DFT results

Ni<sub>4</sub>Mg<sub>2</sub>GeO<sub>8</sub> in #139 was studied in r2SCAN+U, where its crystal density equals 5.52 g cm⁻³ and its decomposition energy ΔE<sub>d</sub> (compound minus competing phases) equals 9 meV atom⁻¹.
Within r²SCAN, MoWO<sub>6</sub> in #7 is found to have a crystal density of 5.85 g cm⁻³, a decomposition energy ΔE<sub>d</sub> (compound minus competing phases) of 8 meV atom⁻¹ and a cohesive energy E<sub>c</sub> of 6.01 eV atom⁻¹.
Within r²SCAN, Al<sub>2</sub>YEuO<sub>6</sub> in #26 is found to have a crystal density of 6.30 g cm⁻³, a decomposition energy ΔE<sub>d</sub> (compound minus competing phases) of 6 meV atom⁻¹ and a cohesive energy E<sub>c</sub> of 6.51 eV atom⁻¹.
Within r²SCAN, Co<sub>4</sub>Zr<sub>5</sub>Sb<sub>5</sub> in #119 is found to have a crystal density of 7.86 g cm⁻³, a decomposition energy ΔE<sub>d</sub> (compound minus competing phases) of 45 meV atom⁻¹, a cohesive energy E<sub>c</sub> of 5.02 eV atom⁻¹ and a N(E<sub>F</sub>) of 0.19 per eV per atom.
Within r²SCAN, PuMgNi4 in F-43m is found to have a crystal density of 9.95 g cm⁻³, a decomposition energy ΔE<sub>d</sub> (compound minus competing phases) of -21 meV atom⁻¹, a cohesive energy E<sub>c</sub> of 4.19 eV atom⁻¹ and a N(E<sub>F</sub>) of 0.61 per eV per atom.
Th3NbInSn4 in Cmcm was studied in GGA-PBEsol, where its crystal density equals 9.88 g cm⁻³ and its N(E<sub>F</sub>) equals 0.58 per eV per atom.
Within r²SCAN, Bi<sub>4</sub>TlHf<sub>3</sub>Cs in #191 (NM calculation) is found to have a crystal density of 9.15 g cm⁻³, a cohesive energy E<sub>c</sub> of 3.65 eV atom⁻¹ and a N(E<sub>F</sub>) of 1.14 per eV per atom.
Within GGA-PBE, LiCa2Pd in Fm-3m is found to have a crystal density of 3.28 g cm⁻³, a decomposition energy ΔE<sub>d</sub> (compound minus competing phases) of 60 meV atom⁻¹, a cohesive energy E<sub>c</sub> of 2.64 eV atom⁻¹ and a N(E<sub>F</sub>) of 0.65 per eV per atom.
H<sub>3</sub>BO<sub>3</sub> in #175 was studied in GGA-PBE, where its crystal density equals 1.11 g cm⁻³, its decomposition energy ΔE<sub>d</sub> (compound minus competing phases) equals -15 meV atom⁻¹ and its cohesive energy E<sub>c</sub> equals 4.76 eV atom⁻¹. In the lab, H3BO3 (P-1) shows a cohesive energy of 3057.5 kJ/mol (298 K, standard enthalpy of atomisation). In the lab, H3BO3 (triclinic, P-1) shows a density of 1.5 g/cm³ (298 K).
Within r²SCAN, Be<sub>2</sub>Fe<sub>6</sub>Nb<sub>4</sub>Y in #191 is found to have a crystal density of 7.37 g cm⁻³, a decomposition energy ΔE<sub>d</sub> (compound minus competing phases) of 65 meV atom⁻¹, a cohesive energy E<sub>c</sub> of 5.07 eV atom⁻¹ and a N(E<sub>F</sub>) of 0.65 per eV per atom.
Within r²SCAN, CoMg<sub>2</sub>H<sub>5</sub> in #129 is found to have a crystal density of 2.93 g cm⁻³, a decomposition energy ΔE<sub>d</sub> (compound minus competing phases) of -66 meV atom⁻¹ and a cohesive energy E<sub>c</sub> of 2.78 eV atom⁻¹. Experimentally, it has a density of 2.82 g/cm³.
dwornikite (NiSO<sub>4</sub>·H<sub>2</sub>O) was studied in GGA-PBE, where its crystal density equals 3.21 g cm⁻³, its decomposition energy ΔE<sub>d</sub> (compound minus competing phases) equals -30 meV atom⁻¹ and its cohesive energy E<sub>c</sub> equals 4.22 eV atom⁻¹. In experiments on NiSO4·H2O (C2/c), the density is 3.357 g/cm³ (monoclinic, 293 K, X-ray density, powder X-ray diffraction).